Calculated properties

Within r2SCAN, a (100) slab of intermetallic La3Pt3Ni (#44) (d_slab = 8.1 Å) is found to have a work function of 3.06 eV.
Within r2SCAN, a (100) slab of lanthanum iron iridium silicide LaFeIrSi2 (#119) (d_slab = 6.1 Å) is found to have a work function of 3.77 eV.
A (100) slab of Si2C (#119) (d_slab = 8.1 Å) was studied in PBEsol, where its work function equals 4.66 eV.
Within r2SCAN, a (110) thin film of intermetallic ZrAg4 (approx. thickness: 14 Å, orientation: {210} (parent cubic basis), substitution: Cu for outermost Ag) is found to have a work function of 4.75 eV.
A (001) slab of intermetallic Ta2Mn (#139) (d_slab = 9.7 Å) was studied in HSE06, where its work function equals 4.38 eV.
Within HSE06, a (010) slab of MoPt2-type Pt2W (d_slab = 3.9 Å) is found to have a work function of 5.38 eV.
A (100) thin film of intermetallic CoSn2 (approximately 13 Å thick, with Ge on the outermost Sn sites) was studied in PBEsol, where its work function equals 4.59 eV.
Within HSE06, a (10-10) slab of intermetallic Mg3Y2Au4 (#164) (d_slab = 8.2 Å) is found to have a work function of 3.41 eV.
Within r2SCAN+D3(BJ), a (010) slab of intermetallic AgIn5 (#65) (d_slab = 6.5 Å) (remark: doubtful) is found to have a work function of 4.34 eV.
Within PBEsol, a free-standing 2D crystal of CrHfS2Te2 (#10) (1 layer thick) is found to have a work function of 5.31 eV.
Within r2SCAN+SOC, the (11-20) surface of AuGa (P63/mmc) (3.8 Å film) is found to have a work function of 4.86 eV.
A (100) slab of intermetallic Ta3Mo (#51) (d_slab = 6.9 Å) was studied in HSE06, where its work function equals 4.89 eV.